First-principles data

At the LDA level, hexagonal MnMoIr₆ (space group P-6m2) (magnetic ordering: 120° spiral) (remark: doubtful) shows an energy relative to the parallel start of 57.91 meV per Mn atom. At the PBEsol level, BaTaCoO6 (space group P312) shows an elastic constant C44 of 31.87 GPa, a largest spin moment on one atom of 1.231 μB, a Poisson's ratio (Hill average) of 0.341, a longitudinal speed of sound in a polycrystal of 4.880 km/s, a transverse speed of sound in a polycrystal of 2.397 km/s and an elastic Debye temperature of 330.3 K. At the PBEsol level, monoclinic Ba₃Au₂P₄ (space group C2/m) shows a formation energy of -0.87 eV per atom. According to HSE12s, monoclinic Pd₃Au₂Ga₂ (space group C2/m) (uniaxial strain ε = -1% along [001]) (remark: doubtful: the cells may differ in a second way, such as a distortion that only some of them made, so their differences needn't come from the stated change) has a volume of 16.1 Å³ per atom.